At the r2SCAN+rVV10 level, hexagonal Mn<sub>2</sub>Te<sub>2</sub>Se (P6<sub>3</sub>/mmc) shows a volume of 23.7 Å³ per atom.
At the r²SCAN level, hexagonal Cs<sub>35</sub>Au<sub>36</sub> (P-6m2) shows a volume of 40.9 Å³ per atom.
At the r²SCAN level, tetragonal Mn<sub>2</sub>FeF<sub>6</sub> (P4<sub>2</sub>/mnm) shows a volume of 12.7 Å³ per atom.
At the r²SCAN level, tetragonal MnCo<sub>2</sub>Ir (P4/nmm) shows a volume of 12.3 Å³ per atom.
At the r²SCAN level, orthorhombic MnTh<sub>2</sub>N<sub>3</sub> (Immm) shows a volume of 14.4 Å³ per atom.
According to r2SCAN+rVV10, triclinic Ta<sub>2</sub>CO<sub>7</sub> (P-1) has a volume of 12.2 Å³ per atom.
At the r²SCAN level, CsAg2F5 (C2/c) shows a volume of 18.5 Å³ per atom.
At the r2SCAN+rVV10 level, NaSrCd2GeBi (P21/m) shows a volume of 26.8 Å³ per atom.
At the r²SCAN level, Pd3S8 (R-3) shows a volume of 18.3 Å³ per atom.
At the r²SCAN level, trigonal Al<sub>2</sub>TaO<sub>5</sub> (P3) shows a volume of 9.8 Å³ per atom.
At the r²SCAN level, monoclinic SrLa<sub>2</sub>NiTe<sub>5</sub> (P2<sub>1</sub>/m) shows a volume of 30.2 Å³ per atom.
At the r2SCAN+rVV10 level, NbMoMn3P5 (Pmc21) shows a volume of 14.5 Å³ per atom.
At the r²SCAN level, orthorhombic Cr<sub>5</sub>B<sub>4</sub> (Cmcm) shows a volume of 8.9 Å³ per atom.
According to r²SCAN, rhombohedral Cs<sub>2</sub>Zn<sub>3</sub>Sn<sub>2</sub> (R-3m) has a volume of 45.7 Å³ per atom.
According to r²SCAN, tetragonal Co<sub>4</sub>Ni<sub>4</sub>Zn (I4/mmm) has a volume of 10.9 Å³ per atom.
At the r²SCAN level, triclinic BaBiCuF<sub>7</sub> (P-1) shows a volume of 14.9 Å³ per atom.
According to r2SCAN+U, triclinic Fe<sub>21</sub>Ga<sub>7</sub>O<sub>40</sub> (P-1) has a volume of 11.0 Å³ per atom.
According to r²SCAN, AgInCr4S8 (F-43m) has a volume of 19.2 Å³ per atom.
According to r2SCAN+U, triclinic TiRu<sub>3</sub>O<sub>6</sub> (P-1) has a volume of 10.9 Å³ per atom.
At the r2SCAN+rVV10 level, orthorhombic K<sub>2</sub>TiO<sub>3</sub> (Cmcm) shows a volume of 15.6 Å³ per atom.
At the r2SCAN+rVV10 level, monoclinic Bi<sub>2</sub>MnSnS<sub>6</sub> (C2/m) shows a volume of 23.8 Å³ per atom.
At the r²SCAN level, PdIn (Pm-3m) shows a volume of 17.5 Å³ per atom.
According to r²SCAN, monoclinic Ca<sub>2</sub>TaTe<sub>4</sub> (Cm) has a volume of 32.0 Å³ per atom.
At the r2SCAN+rVV10 level, triclinic Ta<sub>4</sub>SnAs<sub>5</sub> (P1) shows a volume of 18.7 Å³ per atom.